First-principles data

[PBEsol] wurtzite AlN with Mg on 12.5% of the cation sites and Hf on 12.5% of the cation sites, with the dopants filling adjacent basal planes in turn, stress-free, Al36Mg6Hf6N48 cell, uniform polarization reversal through the layered hexagonal structure (remark: the same calculation in r2SCAN+rVV10 missed its lab check; real films switch at far lower fields): E_c,int from the path's maximum slope, forward direction = 22.2 MV/cm, intrinsic coercive field from the maximum slope of the switching path, backward = 22.2 MV/cm
[PW6B95-D3(BJ)//ωB97X-D3(BJ)] protonolysis reaction WO2Cl2(g) + HBr(g) → WO2BrCl(g) + HCl(g) (remark: the same calculation in ωB97M-V missed its lab check on transition metals' reaction enthalpies): enthalpy of reaction at 298 K = -3.1 kJ mol⁻¹
[HISS + one-dimensional multiphonon theory with HSE06 coupling] diamond-cubic Ge, complex of a substitutional As atom and a vacancy, net spin 1 μB at charge 0 and 0 μB at charge -1 (remark: the spin is unsure; a lower electronic state was found; from an extrapolated curve; near or past the s-wave limit, so it only shows fast capture; such values missed their lab check badly, and real capture can be far faster): direct nonradiative multiphonon hole capture cross section at T = 300 K, initial charge state -1 = 4.6e-14 cm²
[r2SCAN+rVV10] P [Cmce], black-phosphorus-type structure, axes a < c < b, in tension along [100], other stresses relaxed: tensile modulus at low strain = 181 GPa
[ωB97M-V/SMD//B3LYP-D4] aqueous SiF-O at a bridgehead of the cage Si(OSiH2O)3SiH, before any attack on the bond shown by the dash: Si-O WBO (bond to leaving group) = 0.74, IAO atomic charge at the Si centre = 2.01 e, intrinsic atomic orbital (IAO) charge of the departing oxygen = -1.01 e, energy of the highest occupied molecular orbital = -10.830 eV, ε_LUMO (orbital may be diffuse) = 0.785 eV
[HSE06-D3(BJ) on r2SCAN+rVV10 geometries] parallel bilayer of GaSe-type AlSe on HfSe2 in AbC CaaC stacking, sites lettered from the bottom, anions in capitals, strained to a common lattice (remark: not checked against measurements; sensitive to the layer spacing, which this method didn't relax): energy relative to AbC AbbA stacking = 113.86 meV per unit cell
[r2SCAN ΔSCF on HSE06 geometries] amorphous SiO2 with a monoclinic HfO2(001) overlayer, Si atom (bonded to 3 O at 1.62 to 1.71 Å and 1 Si at 2.36 Å; 1.4 Å from the defect's centre; 1.5 Å into the amorphous SiO2 from the interface) at an O vacancy (charge 0; 2.0 Å into the amorphous SiO2 from the interface) in a stack (remark: atoms' shifts narrowly missed their lab check; one small model of the interface; the frozen core made Si's shifts 12% too large in test molecules): Si 2p core-level shift (CLS) referenced to the same atom in the defect-free cell = -1.05 eV
[r2SCAN+rVV10] H-terminated diamond(100)-(2×1) with one H per dimer atom, etch step (*C)2(*CH)CH + F2(g) → (*C)(*CH)CHF + *CF (F2 breaking the C-C back bond), 1.01 nm² cell (remark: other bonds change too): length of the new C-F bond in the product (shorter of two) = 1.39 Å, length of the new C-F bond in the product (longer of two) = 1.42 Å